DFT results

| Crystal | Symmetry | Theory | Remark | Formation enthalpy [eV atom⁻¹] |
|---|---|---|---|---|
| C18H12CuS12 | P-1 | LDA | doubtful: it includes the strain energy of another functional's geometry | 0.1 |
| Sr2Au2Bi | P4/mbm | MACE-MPA-0 (machine-learned potential) | - | -0.8 |
| Co5Ni3 | Cmmm | SevenNet-0 (machine-learned potential) | - | 0.0 |
| Cs2AuBi | Cmcm | r²SCAN+D3(BJ) | - | -0.5 |